First-principles data

When an O atom (bonded to 2 Ga and 1 Zn at 1.84 to 1.91 Å) in InGaZnO$_{4}$ in the amorphous phase (undefected host, quenched structure no. 7) is calculated with r²SCAN with semicore states (remark: such values missed their lab check; a learned potential made the glass), the quadrupole coupling C_Q of ¹⁷O is 4.38 MHz.